## amorphous In-Ga-Zn oxide (In:Ga:Zn = 1:3:6), Zn atom (bonded to 4 O; 3.51 Å from the defect) at interstitial H (charge -1; as H on metal; nearest metals Ga at 1.6 Å, Ga at 2.0 Å, Ga at 2.9 Å, In at 3.0 Å and Zn at 3.3 Å)
r²SCAN results
remark: not checked against measurements; a learned potential made the glass; usually not the lowest form at this charge; without the cell's charged background, about 0.2 eV higher per unit of positive charge; with the core hole its sign may differ
initial-state zinc 1s core-electron binding energy minus its mean value in the film without defects: -0.18 eV
initial-state Zn 1s core-level shift (CLS) from the same atom's binding energy in the pristine structure: 0.10 eV

## cubic boron phosphide (F-43m), interstitial copper at a coherent (111) twin boundary, rotational twin, charge state +1
PBEsol on rescaled r²SCAN geometries (VASP) results
remark: not checked against measurements; uncertain by about 0.005 eV from the potential step across the fault
minimum segregation energy over sites in the planar fault, for the side of the polar fault on which the defect has the lower energy, negative if bound to the fault: 0.043 eV
dopant segregation energy at the most favorable site near the fault, taken from the side of the polar fault with the lower dopant energy, negative values meaning segregation is favored: -0.001 eV

## cubic silicon carbide (F-43m), substitutional N on the Si site at the C core of the Lomer edge dislocation, Burgers vector 1/2⟨110⟩, line along ⟨110⟩, glide plane (001), core structure: 5/7 ring, one defect per 12.3 Å of line
r²SCAN results
remark: this method missed its lab check in Si; the crystal between the cell's cores is strongly sheared
E_b to the dislocation (q = +1, E_b > 0 attractive): 2.63 eV
E_b to the dislocation (q = 0, E_b > 0 attractive): 2.63 eV

## (100) surface of Si0.5Ge0.5 in the 2×1 reconstruction with one Cl at each end of every dimer, etch step (*Ge)GeCl3 + *Si-Cl → *Ge-*Si + GeCl4(g), where the two that stay were already bonded before the step (GeCl4 leaving, with a neighbour's Cl; once the site has reacted with 2 HCl), reactant geometry at the Ge center: r(Ge-Cl) = 2.15, 2.15, 2.16 Å, r(Ge-Ge) = 2.49 Å, the 2.49 Å bond dissociates, in-plane cell area 1.22 nm²
HSE06-D3(BJ)//r²SCAN+rVV10 results
remark: r2SCAN+rVV10 missed its lab check on desorption; includes the strain of a crowded layer; may include the relief of strain in an etched pit; one random arrangement of the alloy
ΔE_rxn (to separated products): 2.10 eV

## hexagonal ruthenium (P6_3/mmc), cleavage along a (0001) plane doped with Ge at Ru sites, 3.95 Ge atoms/nm² (1 per 4 primitive surface cells), charge-neutral supercell, cleaved between atomic layers 2.13 Å apart
r²SCAN results
remark: r2SCAN probably overstates the clean faces' magnetism
largest local moment μ_max for a cleavage gap opened by 0.45 Å without relaxation: 0.32 μ_B
largest local moment μ_max for a cleavage gap opened by 0.65 Å without relaxation: 0.50 μ_B
largest local moment μ_max for a cleavage gap opened by 0.9 Å without relaxation: 0.60 μ_B
largest local moment μ_max for a cleavage gap opened by 1.4 Å without relaxation: 0.69 μ_B
largest local moment μ_max for a cleavage gap opened by 2.2 Å without relaxation: 0.71 μ_B
largest site magnetic moment with the two halves moved rigidly far apart: 0.67 μ_B

## zircon-type hafnium silicate, B at the Si position complexed with Ti at the Hf position, charge -1, atom: O with 1 B at 1.52 Å, 1 Ti at 2.00 Å and 1 Hf at 2.15 Å, 1.5 Å from the defect
r²SCAN ΔSCF results
remark: such values missed their lab check
E_B(O 1s) − E_B(O 1s, perfect crystal): -0.85 eV
initial-state contribution to the O 1s core-level shift relative to the perfect crystal: -0.28 eV
screening contribution to the O 1s binding-energy shift with respect to the pristine crystal: -0.57 eV

## vacancy on the Si site near the SiO2-on-4H-SiC(1-100) interface, at a depth of 1.9 Å in the 4H-SiC from interface 1, site bound to 4 C
HSE06 results
remark: one site in one model; this method missed its lab check
E_vert(-2 → -3) − E_V in 4H-SiC: 3.47 eV
energy gained by relaxing the defect in charge state -3 from the geometry of charge state -2: 0.45 eV
E_vert(-3 → -2) − E_V in 4H-SiC: 2.62 eV
energy gained by relaxing the defect in charge state -2 from the geometry of charge state -3: 0.40 eV
total mass-weighted displacement, -2/-3: 1.0 amu^½ Å

## ethanol adsorbed on the bare ZrN(100) surface, coverage 0.73 × 10¹⁴ cm⁻², molecular state
rev-vdW-DF2 results
d_min(O_ads-Zr_surf): 2.41 angstrom

## gallium nitride, P interstitial defect, neutral charge state, 1 unpaired electron, defect concentration 1 × 10²⁰ cm⁻³
r²SCAN + T-matrix and Boltzmann transport results
remark: this method missed its lab check; leaves out scattering by the defect's spin or reorientation
mode-averaged phonon-defect scattering rate at 1 THz with only the interatomic force constants (IFCs) perturbed: 0.20 ns⁻¹
mode-averaged phonon-defect scattering rate at 1.5 THz with only the interatomic force constants (IFCs) perturbed: 1.2 ns⁻¹
mode-averaged phonon-defect scattering rate at 2 THz with only the interatomic force constants (IFCs) perturbed: 4.5 ns⁻¹
mode-averaged phonon-defect scattering rate at 3 THz with only the interatomic force constants (IFCs) perturbed: 44 ns⁻¹
mode-averaged phonon-defect scattering rate at 4 THz with only the interatomic force constants (IFCs) perturbed: 130 ns⁻¹
mode-averaged phonon-defect scattering rate at 6 THz with only the interatomic force constants (IFCs) perturbed: 80 ns⁻¹

## reaction CH4* → CH3* + H* on Al-terminated γ-TiAl(110) precovered with 4.4 Al(CH3) per nm², supercell area of 1.37 nm²
harmonic transition-state theory on optB88-vdW//rev-vdW-DF2 results
remark: the same calculation in rev-vdW-DF2 missed its lab check on clean surfaces' barriers
log10(k_f/s⁻¹) at 200 °C: -7.4
log10(k_f/s⁻¹) at 300 °C: -4.3
log10(k_f/s⁻¹) at 400 °C: -2.1
log10 of the reverse rate constant in s⁻¹ at 300 °C, per site at unit coverages: 2.5
log10 of the reactive sticking probability at 300 °C, assuming no blocking by the layer: -15.5

## cubic titanium nitride (Fm-3m), atomic Cl_ads on the (100) face, step-site Cl bonded to 1 step-edge Ti plus 1 step-bottom Ti, non-reconstructed (501) slab, steps ∥ [010], 10.5 Å terraces, 8.4 Å of step per adsorbate
r²SCAN+rVV10 on rescaled PBEsol geometries results
remark: not checked against measurements
ΔE vs. lowest-energy terrace site: -0.92 eV

## reaction PtCl2(CO)2(g) + e⁻ → PtCl(CO)2⁻(g) + Cl(g)
CCSD(T)//ωB97X-D3(BJ) results
remark: not checked against measurements
0 K thermochemical limit for the reaction: 0.22 eV

## (0001) surface of α-Al2O3, hydroxylated with 15.3 bridging OH per nm², reaction O-H* + Zr(MeCp)2Me(OMe) → O-Zr(MeCp)2(OMe)* + CH4 (first ligand exchange), cell area 1.37 nm²
r²SCAN+rVV10 results
remark: not checked against measurements
energy change on reactant adsorption (adsorbed minus separated): -1.01 eV
reaction energy from separated reactants to separated products: -1.81 eV
ΔE (separated reactants → adsorbed products, before desorption): -2.05 eV
ΔE_des (gaseous product): 0.24 eV

## short-circuited Ru(0001)/ZrO2(111)/Ru(0001) capacitor with a polar Pca2_1 film, 6 cation planes thick, hcp Ru strained to fit the film, abrupt single-domain model, polarization counted from cubic fluorite, with 1/2 O added for each outermost cation at its top interface, polarized toward the top interface, at the interface that the polarization points toward
r²SCAN+rVV10 results
remark: not checked against measurements
vertical distance between the outermost film cations and the electrode's surface plane: 3.05 angstrom
out-of-plane buckling of the electrode's atomic layer adjacent to the film: 0.16 angstrom
net Bader charge on the half of the electrode adjacent to the interface: 2.96 e/nm²
⟨q_Bader⟩ of the film's outermost O atoms: -1.22 e
maximum protrusion of film oxygen beyond the film's outermost cations: 1.53 angstrom

## ferroelectric orthorhombic hafnium oxide, Si at the Hf position complexed with a native O interstitial, charge -1, spin 1/2, about C1 symmetry, nucleus: O with 3 Hf at 2.03 to 2.14 Å, 4.55 Å from the atom with the most spin
r²SCAN on HSE06 geometries results
remark: this charge is never the stable one; the electron may be partly the host's own; in a test radical the isotropic part was over 25% off the all-electron value
isotropic hyperfine parameter a for ¹⁷O: -5.79 MHz
electron–nuclear dipolar coupling constant T for ¹⁷O (A∥ = A_iso + 2T): -3.70 MHz

## F-covered AlN(0001) (3 F per 4 topmost Al), surface F atom (bonded to Al, and to Zn of the adsorbate; 0.1 Å below the adsorbate-free surface's top heavy atom; one of 3 alike) beside reacted ZnEt2 (split into C2H5Zn (on F) and C2H5 (on Al)), adsorbate coverage of 1.00 per nm²
PBEsol ΔSCF on r²SCAN+rVV10 geometries results
remark: its lab check passed, but had no case like this; the slab has an unscreened polarization field; the slab's own field lowers the top's lines by roughly 0.55 eV against the substrate's; other products may be lower
F 1s BE (vs. E_vac of the adsorbate-free surface, one-point calibration to experiment): 691.35 eV